Simulation summary

According to r²SCAN+rVV10, C6FeGe2P6 [P-31m] has a wavenumber of the lowest-lying optical phonon at the Brillouin zone centre (negative if imaginary) of 21.57 cm^-1.
According to r²SCAN+D3(BJ), SbSe2 [Pa-3] has a formation energy from the elements of 0.0 eV atom⁻¹.
According to DFT-PBEsol, CeV2 [P6/mmm] has a mean density of states in a window of roughly ±0.2 eV centred on E_F of 1.812 states/eV per atom, an avg. Fermi velocity v_F of 2.298 10⁵ m/s, a c11 of 149.3 GPa, a c12 of 107.6 GPa, a c13 of 67.60 GPa and a c33 of 114.6 GPa.
At the DFT (LDA) level, Co3Ga [Cmcm] (ferromagnetic order) shows a cell volume per atom of 11 Å^3/atom.